DFT results

A (110)-oriented surface of TaNbW3 intermetallic (I4mm, #107) (film thickness 4.6 Å) was studied in PBE, where its surface energy per unit area equals 2.89 J/m².

A (110)-oriented surface of MnV intermetallic (Pm-3m, #221) (film thickness 10.1 Å) was studied in PET-OMat-S (machine-learned potential), where its surface energy per unit area equals 2.95 J/m².

A (010)-oriented surface of CdP2 (cadmium diphosphide) (Pna21, #33) (film thickness 11.0 Å) was studied in PBE, where its surface energy per unit area equals 0.66 J/m².

Within optB88-vdW, Ge2 Mg4 N8 Si1 Sn1 (P1, #1) (remark: doubtful) is found to have a harmonic average of the effective mass of holes over crystal directions of 2.106 m_e.

Within PBE, a substitutional Pd impurity at the Ru site in Ru2IrAg intermetallic (Pmmm, #47) (with 25% palladium) is found to have a density of states N(E) averaged over approximately EF ± 0.4 eV of 1.141 states/eV per atom.

A neutral Al monovacancy in Al1 As2 Ga2 Sb1 (Imm2, #44) (30 atoms per supercell) was studied in r2SCAN, where its average nearest-neighbor outward relaxation at the defect site equals -0.290 angstrom and its max. displacement of host atoms equals 0.508 angstrom.

Within PBE0, the scandium gallium aluminum nitride ScGa2Al3N6 (C2/m, #12) is found to have a calculated energy band gap of 5.07 eV.

Within HSE06@PBE, a (100)-oriented surface of Cd1 S2 Se1 Zn2 (Imm2, #44) (film thickness 6.0 Å) is found to have a calculated energy band gap of 2.84 eV.

the strontium aluminum indium nitride Sr6AlInN6 (P-6, #174) was studied in PBEsol, where its V/N equals 19.5 Å3/atom.

C1 Hf1 N2 Ti1 Zr1 (Amm2, #38) was studied in PW91 (remark: doubtful: the k-mesh, or the interpolation on it, may be too coarse), where its density of states N(E) averaged over approximately EF ± 0.4 eV equals 0.303 states/eV per atom.

Within r2SCAN, B8 barium oxide is found to have a calculated largest gap near EF of 2.897 eV and a calculated occupied-unoccupied gap of 2.897 eV. In experiments on BaO (rocksalt, Fm-3m), the band gap is 4.0 eV.

Within PBE, Zr3Ti intermetallic (Imm2, #44) is found to have a V/N of 21.9 Å3/atom.

A (11-20)-oriented surface of cobalt nickel silicide CoNiSi4 (R-3m, #166) (film thickness 7.5 Å) was studied in PBE, where its electron work function equals 4.97 eV.

Sn substituting for Ti in tetragonal SrTiO3 (I4/mcm) (1 in 8) was studied in PBEsol, where its substitution energy equals 4.85 eV.

A (110)-oriented surface of LuNiZnIn intermetallic (F-43m, #216) (film thickness 6.9 Å) was studied in PBEsol, where its electron work function equals 3.97 eV.

Within PET-OMat-S (machine-learned potential), the potassium lead phosphide K2Pb3P (R-3m, #166) (remark: doubtful: it relaxed to a cell whose proportions differ from the given one's by over 8%) is found to have a formation energy per atom of -0.10 eV atom⁻¹.